| formula | symmetry | functional | result |
|---|---|---|---|
| K2Fe(TeO4)2·2H2O | P-1 | r2SCAN+U | average QTAIM charge of K 0.89 e; average QTAIM charge of Fe 1.55 e; average QTAIM charge of H 0.64 e; average QTAIM charge of Te 3.14 e; average QTAIM charge of O -1.22 e |
| RbTlThCl6 | P-31c | r2SCAN+rVV10 | average QTAIM charge of Rb 0.88 e; average QTAIM charge of Tl 0.80 e; average QTAIM charge of Th 2.62 e; average QTAIM charge of Cl -0.72 e |
| CsU2O6 | Imma | r2SCAN+U | average QTAIM charge of Cs 0.93 e; average QTAIM charge of U 2.97 e; average QTAIM charge of O -1.14 e |
| Y6GaS5 | C2/m | r2SCAN | average QTAIM charge of Y 1.74 e; average QTAIM charge of Ga -2.18 e; average QTAIM charge of S -1.65 e |
| C28H26Mn2N4O10 | P-1 | r2SCAN+rVV10 | average QTAIM charge of N -1.36 e; average QTAIM charge of H 0.17 e; average QTAIM charge of Mn 1.54 e; average QTAIM charge of C 0.39 e; average QTAIM charge of O -1.29 e |
| BaGa2Al2 | P4/nmm | r2SCAN | average QTAIM charge of Ba 1.17 e; average QTAIM charge of Ga -1.34 e; average QTAIM charge of Al 0.75 e |
| Hg2(HF2)F3 | Cmcm | r2SCAN | average QTAIM charge of Hg 1.37 e; average QTAIM charge of H 0.74 e; average QTAIM charge of F -0.70 e |
| BiNiB3O7 | Aem2 | r2SCAN+U | average QTAIM charge of Bi 2.05 e; average QTAIM charge of Ni 1.35 e; average QTAIM charge of B 2.43 e; average QTAIM charge of O -1.53 e |
| Eu2NH | R-3m | r2SCAN | average QTAIM charge of Eu 1.31 e; average QTAIM charge of N -1.86 e; average QTAIM charge of H -0.77 e |
| HfSi2O6 | C2/c | r2SCAN | average QTAIM charge of Hf 2.77 e; average QTAIM charge of Si 3.35 e; average QTAIM charge of O -1.58 e |
| BaCuMnS3 | Cmcm | r2SCAN | average QTAIM charge of Ba 1.47 e; average QTAIM charge of Cu 0.52 e; average QTAIM charge of Mn 1.33 e; average QTAIM charge of S -1.11 e |
| CaNiIn2 | Cmcm | r2SCAN | average QTAIM charge of Ca 1.36 e; average QTAIM charge of Ni -0.80 e; average QTAIM charge of In -0.28 e |
| Y3AlGe3 | Cmcm | r2SCAN | average QTAIM charge of Y 1.54 e; average QTAIM charge of Al 0.48 e; average QTAIM charge of Ge -1.70 e |
| Ba4PtTi3O12 | P3m1 | r2SCAN | average QTAIM charge of Ba 1.60 e; average QTAIM charge of Pt 1.55 e; average QTAIM charge of Ti 2.30 e; average QTAIM charge of O -1.24 e |
| SrYAg2 | P4/mmm | r2SCAN | average QTAIM charge of Sr 1.27 e; average QTAIM charge of Y 1.60 e; average QTAIM charge of Ag -1.44 e |
| Ba2OTe | Cmcm | r2SCAN+rVV10 | average QTAIM charge of Ba 1.44 e; average QTAIM charge of O -1.47 e; average QTAIM charge of Te -1.41 e |
| AuCu3-type YSn3 | Pm-3m | r2SCAN | average QTAIM charge of Y 1.57 e; average QTAIM charge of Sn -0.52 e |
| K2TbYSe4 | P2/m | r2SCAN+rVV10 | average QTAIM charge of K 0.80 e; average QTAIM charge of Tb 1.89 e; average QTAIM charge of Y 1.98 e; average QTAIM charge of Se -1.37 e |
| BaYTe2 | R-3m | r2SCAN+rVV10 | average QTAIM charge of Ba 1.26 e; average QTAIM charge of Y 1.74 e; average QTAIM charge of Te -1.50 e |
| ordered TiGe0.5Si1.5 | C2221 | r2SCAN | average QTAIM charge of Ti 1.26 e; average QTAIM charge of Ge -0.65 e; average QTAIM charge of Si -0.62 e |
| Ba2Pd6BiTe | C2/m | r2SCAN+rVV10 | average QTAIM charge of Ba 1.35 e; average QTAIM charge of Pd -0.42 e; average QTAIM charge of Bi 0.01 e; average QTAIM charge of Te -0.17 e |
| Sr4Bi2O | I4mm | r2SCAN+rVV10 | average QTAIM charge of Sr 1.40 e; average QTAIM charge of Bi -2.02 e; average QTAIM charge of O -1.55 e |
| Rb2Au2SeS | Amm2 | r2SCAN+rVV10 | average QTAIM charge of Rb 0.81 e; average QTAIM charge of Au -0.12 e; average QTAIM charge of Se -0.64 e; average QTAIM charge of S -0.75 e |
| Mn2RuTe6 | P-31m | r2SCAN+rVV10 | average QTAIM charge of Mn 0.81 e; average QTAIM charge of Ru -0.01 e; average QTAIM charge of Te -0.27 e |
| La2RuCu2 | C2/m | r2SCAN | average QTAIM charge of La 1.30 e; average QTAIM charge of Ru -1.20 e; average QTAIM charge of Cu -0.70 e |
| La2Pt4In3Sn | P-4m2 | r2SCAN | average QTAIM charge of La 1.68 e; average QTAIM charge of Pt -1.33 e; average QTAIM charge of In 0.51 e; average QTAIM charge of Sn 0.41 e |
| iron orthovanadate | Pnc2 | r2SCAN+U | average QTAIM charge of Fe 1.98 e; average QTAIM charge of V 2.37 e; average QTAIM charge of O -1.09 e |
| BaUHfS6 | P-31c | r2SCAN+rVV10 | average QTAIM charge of Ba 1.58 e; average QTAIM charge of U 2.20 e; average QTAIM charge of Hf 2.24 e; average QTAIM charge of S -1.01 e |
| Ta2IrS6 | C2/m | r2SCAN+rVV10 | average QTAIM charge of Ir 0.44 e; average QTAIM charge of Ta 2.08 e; average QTAIM charge of S -0.77 e |
| C2H6Br3InSe | Pnma | r2SCAN+rVV10 | average QTAIM charge of In 1.37 e; average QTAIM charge of C -0.24 e; average QTAIM charge of H 0.09 e; average QTAIM charge of Se 0.24 e; average QTAIM charge of Br -0.55 e |
| Ca5In2Sb6 | Pbam | r2SCAN+rVV10 | average QTAIM charge of Ca 1.41 e; average QTAIM charge of In 0.31 e; average QTAIM charge of Sb -1.28 e |
| BaCaMnTe3 | Cmcm | r2SCAN+rVV10 | average QTAIM charge of Ba 1.43 e; average QTAIM charge of Ca 1.46 e; average QTAIM charge of Mn 0.87 e; average QTAIM charge of Te -1.26 e |